compound; symmetry; method; incompressibility [GPa]
ordered In0.6Ga0.4As; #44; PBEsol; 60